Computed values

When O at an interstitial site near the interface between (001)-oriented silicon and its SiO2 overlayer in model 3 (depth of 2.4 Å in amorphous SiO2 from interface 1, 2 Si neighbor(s) in charge state 0, 2 Si neighbor(s) in charge state -2) is calculated with HSE06 (remark: one site in one model; the defect moves or rebonds away from this site; its depth differs with its charge; this method missed its lab check), the 17O isotropic hyperfine interaction at the main spin-bearing atom, charge state -1 is -42.5 MHz.